Simulation summary

1. trigonal Al2BN3 (No. 156), at 6 GPa: DFT (r2SCAN) volume 8.8 Å³ per atom
2. monoclinic TiHf5N6 (No. 10): PET-OMat-S (machine-learned potential) (remark: without LO-TO splitting) highest zone-center phonon frequency 541 cm⁻¹
3. NbMoS4, sheet, +2% uniaxial strain in its plane, at right angles to a shortest lattice vector: DFT (r2SCAN) work function 6.17 eV
4. hexagonal Ir6TaBaSi4 (No. 191): PET-OMat-S (machine-learned potential) formation energy -0.39 eV per atom
5. rhombohedral Hf5SiN8 (No. 166): DFT (PBEsol) density 10.04 g/cm³, mean distance to the nearest neighbour 2.028 Å, lattice constant a 6.311 Å, lattice constant c 14.86 Å, mean distance from the Hf site to its first shell of neighbours 2.130 Å
6. monoclinic GaAlIn4Sc4N10 (No. 6): DFT (PBEsol) lattice constant a 5.520 Å, lattice constant b 3.186 Å, lattice constant c 12.94 Å, density 6.457 g/cm³, mean distance to the nearest neighbour 2.211 Å, β of the conventional cell 98.18 °
7. cubic TlCe3 (No. 221), +2% biaxial strain in the (001) plane: DFT (r2SCAN) (remark: doubtful) volume 29.9 Å³ per atom
8. tetragonal InAuSi (No. 107), on the lattice of CuInSi: rev-vdW-DF2 mean distance to the nearest neighbour 2.770 Å, mean distance from the Au site to its 4 nearest neighbours 2.668 Å